We ran ωB97M-V//ωB97X-D3(BJ) on the gas-phase dissociation GaH2(SiMe3) → GaH2 + SiMe3 (remark: not checked against measurements) and found that its D_0 is 2.98 eV.
We ran ωB97M-V//ωB97X-D3(BJ) on the gas-phase dissociation SnMeEt → SnMe + C2H5 (remark: not checked against measurements) and found that its D_0 is 2.15 eV.
When the gas-phase dissociation Nb(NtBu)H2 → Nb(NtBu)H + H is calculated with B2GP-PLYP-D3(BJ)//ωB97X-D3(BJ) (remark: not checked against measurements), the D_0 is 2.95 eV.
When the gas-phase dissociation Rh(SiH3)(CO)2 → Rh(SiH3)(CO) + CO is calculated with CCSD(T)//ωB97X-D3(BJ) (remark: not checked against measurements), the D_0 is 1.50 eV.
We ran B2GP-PLYP-D3(BJ)//ωB97X-D3(BJ) on the gas-phase dissociation Rh(CNMe) → Rh + CNMe (CNMe: methyl isocyanide) (remark: not checked against measurements; a ground state's spin is unsure; an atom's spin-orbit lowering may be too small) and found that its D_0 is 2.31 eV.
When the reaction Ti(SH)(g) → Ti(g) + SH(g) is calculated with PBE0-D3(BJ)//ωB97X-D3(BJ) (remark: not checked against measurements; a ground state's spin is unsure), the D_0 is 3.50 eV.
When the gas-phase dissociation C2F5 → C2F4 + F (parent molecule: pentafluoroethyl radical) is calculated with r²SCAN-D4//ωB97X-D3(BJ) (remark: not checked against measurements), the D_0 is 3.34 eV.
When the reaction MoF5Cl(g) → MoF4Cl(g) + F(g) is calculated with ωB97M-V//ωB97X-D3(BJ) (remark: not checked against measurements), the D_0 is 3.20 eV.